According to HSE06, the (11-20) surface of YLuSe2F2 (R-3m) (8.1 Å film) has an ionization energy of 5.9 eV. At the r²SCAN+rVV10 level, a sheet of SnBiSbTe4 (R3m, #160) (thickness of 2 layers) (remark: doubtful) shows an ionization energy of 4.8 eV. At the r²SCAN level, the (100) surface of MgHfTiO5 (C2/m) (10.0 Å film) shows an ionization energy of 7.6 eV. At the PBEsol level, the (1 0 0) surface plane of ordered Zr0.5Ti0.5O2 (Pmma, #51) (film thickness 3.9 Å) shows an ionization energy of 7.1 eV. At the PBE level, the (111) surface of CaF2 (Fm-3m) (15.9 Å film) shows an ionization energy of 8.0 eV. When CaF2 (Fm-3m) is measured, the ionisation energy is 11.96 eV (printed as work function, counted from valence band top). At the LDA level, a sheet of ordered Sn0.5Ge0.5S2 (I4_1/a, #88) (thickness of 2 layers) shows an ionization energy of 5.9 eV. According to WC, the (0001) surface of Rh2O3 (R-3c) (7.0 Å film) has an ionization energy of 4.9 eV. According to HSEsol, the (11-20) surface plane of GaAlNP (P3m1, #156) (film thickness 5.2 Å) has an ionization energy of 5.9 eV.